monoclinic copper germanium selenide (No. 9), point defect V<sub>Ge</sub> by r2SCAN with HSE06 band edges (remark: further charges may be stable) => unpaired electrons (charge -2) 2
triclinic RuMo<sub>2</sub>Se<sub>4</sub> (No. 2), point defect H<sub>i</sub> by r2SCAN with HSE06 band edges => unpaired electrons (charge +1) 0.00, unpaired electrons (charge 0) 1
gallium(III) arsenide, point defect As<sub>i</sub> by r2SCAN with HSE06 band edges => unpaired electrons (charge +2) 1, unpaired electrons (charge +1) 0.00, unpaired electrons (charge 0) 1, unpaired electrons (charge -1) 0.00
cubic Ba<sub>4</sub>Sb<sub>6</sub>O<sub>19</sub> (No. 197), point defect Mo<sub>Sb</sub> by r2SCAN with HSE06 band edges => unpaired electrons (charge +1) 0.00, unpaired electrons (charge 0) 1
orthorhombic Sr<sub>2</sub>TaN<sub>3</sub> (No. 36), point defect V<sub>N</sub>, site 8b at 0.14 0.2 0.53 by r2SCAN with HSE06 band edges (remark: further charges may be stable) => unpaired electrons (charge +2) 1, unpaired electrons (charge +1) 0.00, unpaired electrons (charge 0) 1
C7H10Al3FNO12P3 (P-1), P vacancy, site 2i at 0.35 0.83 0.86 by r2SCAN+rVV10 with HSE06 band edges => unpaired electrons (charge +2) 1, unpaired electrons (charge 0) 1, unpaired electrons (charge -1) 0.00
rhombohedral InAlSb<sub>2</sub> (No. 160), point defect Sb<sub>In</sub> by r2SCAN+rVV10 with HSE06 band edges => unpaired electrons (charge +2) 0.00, unpaired electrons (charge +1) 1, unpaired electrons (charge 0) 0.00
cubic Ga<sub>3</sub>AlN<sub>4</sub> (No. 215), point defect N<sub>i</sub> by r2SCAN with HSE06 band edges => unpaired electrons (charge +2) 1, unpaired electrons (charge +1) 2, unpaired electrons (charge 0) 1, unpaired electrons (charge -1) 0.00